RPBE//rev-vdW-DF2 predicts that adsorbed CH3C on the (10-15) surface of ruthenium (1.35 nm² surface supercell) has an average formation energy per adsorbate at a coverage of 0.7 nm⁻², relative to gas-phase CH4 and H2 of 1.80 eV, an average formation energy per adsorbate at a coverage of 3.0 nm⁻², relative to gas-phase CH4 and H2 of 1.63 eV, an average formation energy per adsorbate at a coverage of 4.4 nm⁻², relative to gas-phase CH4 and H2 of 1.64 eV, an average formation energy per adsorbate at a coverage of 5.9 nm⁻², relative to gas-phase CH4 and H2 of 1.75 eV, an average formation energy per adsorbate at a coverage of 7.4 nm⁻², relative to gas-phase CH4 and H2 of 1.95 eV and an average formation energy per adsorbate at a coverage of 8.9 nm⁻², relative to gas-phase CH4 and H2 of 2.12 eV.
r²SCAN+rVV10//rev-vdW-DF2 predicts that Si-terminated C49-TiSi2(021) (lattice parameters a < c < b) covered with atomic carbon (1.36 nm² surface supercell) (remark: not checked against measurements; the surface itself rearranges; lies above a mixture of thinner and denser layers in rev-vdW-DF2) has an average formation energy per adsorbate at a coverage of 8.1 nm⁻², relative to gas-phase CH4 and H2 of 2.03 eV.
rev-vdW-DF2 predicts that Mo/t-MoSi2(112) adlayer system with atomic Mo on the Si termination (1.24 nm² surface supercell) (remark: not checked against measurements) has an average formation energy per adsorbate at a coverage of 0.8 nm⁻², relative to bulk Mo of 0.70 eV, an average formation energy per adsorbate at a coverage of 3.2 nm⁻², relative to bulk Mo of 0.60 eV, an average formation energy per adsorbate at a coverage of 4.8 nm⁻², relative to bulk Mo of 0.57 eV, an average formation energy per adsorbate at a coverage of 6.5 nm⁻², relative to bulk Mo of 0.58 eV, an average formation energy per adsorbate at a coverage of 17.7 nm⁻², relative to bulk Mo of 0.58 eV and an average formation energy per adsorbate at a coverage of 19.4 nm⁻², relative to bulk Mo of 0.59 eV.
optB88-vdW//rev-vdW-DF2 predicts that adsorbed HCOO on the (111) surface of molybdenum (1.2 nm² surface supercell) has a ΔE_f per adsorbate at θ = 0.8 nm⁻² (ref. H2O(g), CH4(g), H2(g)) of -0.41 eV, a ΔE_f per adsorbate at θ = 2.5 nm⁻² (ref. H2O(g), CH4(g), H2(g)) of -0.48 eV, a ΔE_f per adsorbate at θ = 5.0 nm⁻² (ref. H2O(g), CH4(g), H2(g)) of -0.48 eV, a ΔE_f per adsorbate at θ = 5.8 nm⁻² (ref. H2O(g), CH4(g), H2(g)) of -0.43 eV, a ΔE_f per adsorbate at θ = 7.5 nm⁻² (ref. H2O(g), CH4(g), H2(g)) of -0.11 eV and a ΔE_f per adsorbate at θ = 8.3 nm⁻² (ref. H2O(g), CH4(g), H2(g)) of 0.16 eV.